DFT results

Within AM05, monoclinic Sc2MoAl2Ga (C2/m, #12) (+1.8% [010]/[100] shear strain) is found to have a mean density of states in a window of roughly ±0.2 eV centred on EF of 0.777 states/eV per atom.